Simulation summary

## 3C-SiC (F4̄3m, No. 216), Va_Si, 3C polytype, charge +1, spin 1/2, about C2v symmetry, nucleus: Si with 4 C at 1.87 to 1.90 Å, 3.72 Å from the atom with the most spin, mean of 2 alike
HSE06 results
remark: a lower, rearranged state exists; the state is in doubt; may be spin-contaminated
site spin magnetisation (Voronoi-cell integration): -0.002 electrons
spin-up minus spin-down s occupation in the atom's PAW sphere: 0.001 electrons
p-projected spin magnetization within the atom's PAW sphere: 0.006 electrons
d contribution to the site's PAW-sphere spin magnetisation: -0.004 electrons

## diamond cubic Si (Fd-3m), Al on Si's site next to interstitial O, charge 0, spin 1/2, about Cs symmetry, nucleus: Si with 4 Si at 2.35 to 2.36 Å, 3.64 Å from the atom with the most spin
HSE06 results
remark: this charge is never the stable one; probably depends on the cell's size; sensitive to the k-mesh
site spin magnetisation (Voronoi-cell integration): 0.051 electrons
spin-up minus spin-down s occupation in the atom's PAW sphere: 0.003 electrons
p-projected spin magnetization within the atom's PAW sphere: 0.021 electrons
d contribution to the site's PAW-sphere spin magnetisation: 0.002 electrons

## monoclinic HfO2 (P21/c), vacancy of O next to a vacancy of O, charge -1, spin 1/2, on the O site with 4 Hf at a mean 2.20 Å and the O site with 4 Hf at a mean 2.20 Å, about Ci symmetry, nucleus: Hf with 7 O at 2.02 to 2.25 Å, 3.91 Å from the atom with the most spin, mean of 2 alike
PBEsol on HSE06 geometries results
site spin magnetisation (Voronoi-cell integration): 0.002 electrons

## alpha-quartz SiO₂ (P3₂21, No. 154), Auᵢ, charge 0, spin 1/2, about C1 symmetry, nucleus: Si with 4 O at 1.62 to 1.71 Å and 1 Au at 2.42 Å, 2.42 Å from the atom with the most spin
PBEsol on HSE06 geometries results
remark: this charge is never the stable one
site spin magnetisation (Voronoi-cell integration): 0.071 electrons

## β-Si₃N₄, Hf_Si, charge -1, spin 1/2, about Cs symmetry, nucleus: Si with 4 N at 1.68 to 1.78 Å, 2.9 Å from the atom with the most spin, mean of 2 alike
HSE06 results
site spin magnetisation (Voronoi-cell integration): 0.108 electrons
p-projected spin magnetization within the atom's PAW sphere: 0.015 electrons
d contribution to the site's PAW-sphere spin magnetisation: 0.019 electrons